Simulation summary

At the HSE (33% exact exchange) defect and phase energies in mass action level, GaAs, doped with 10^17.85 cm⁻³ Ge, grown at 1000 °C with anion share 0 and 10^−3.5 bar of hydrogen, annealed at 350 °C (remark: in holes, at the solubility limit) shows a log10 of the doping limit per cubic centimeter of 19.82.